First-principles data

At the GGA-PBEsol level, NiMnAsBr (space group P3m1, trigonal) (P = 8 GPa) shows a volume of 15.2 Å³ per atom. At the r2SCAN+SOC level, InSe (space group I4/mcm) shows a volume of 28.3 Å³ per atom.